First-principles data

vdW-DF-cx run on ZnCd2Ge3As6 [C2, No. 5] (remark: doubtful: it includes the strain energy of another functional's geometry) finished: energy of mixing from ZnGeAs2 and CdGeAs2 in the P-4m2 structure = 5.559 meV/atom
hybrid DFT (HSE06) run on BaZnO2 [Cmcm] finished: calculated smallest direct gap = 3.846 eV
hybrid DFT (HSE06) run on Na2AuCoO4 [Cm], +1.5% biaxial strain in the (100) plane finished: calculated band gap = 3.71 eV
hybrid DFT (HSE06) run on Cs2NbF4 [I4/mmm] (remark: without LO-TO splitting) finished: highest zone-center phonon = 396 cm-1
hybrid DFT (HSE06) run on HfTiIr6 [Fm-3m] finished: volume = 14.7 Å³/atom
DFT (r2SCAN) run on LuMoO4Br [P-1, No. 2] finished: formation energy = -2.62 eV/atom
hybrid DFT (HSE06) run on CsGeTlCl6 [P312, No. 149] finished: calculated band gap = 2.47 eV
DFT-PBEsol run on LaRh2Si2N [I4/mmm, No. 139], +1.5% (100) biaxial strain finished: lowest optical phonon at the zone centre (negative if imaginary) = 101.1 cm⁻¹
WC run on TaWGe2Si2 [Cmmm, No. 65] finished: volume = 14.7 Å³/atom
DFT (r2SCAN) run on LuTaN2O [Ima2, No. 46] (remark: without LO-TO splitting) finished: highest zone-center phonon = 927 cm-1
DFT-PBEsol run on PbCdSn2Sb4 [I-4, No. 82], -0.8% (001) biaxial strain (remark: without LO-TO splitting) finished: highest zone-center phonon = 167 cm-1
hybrid DFT (HSE06) run on LiBaSb [P63/mmc, No. 194] finished: calculated band gap = 1.30 eV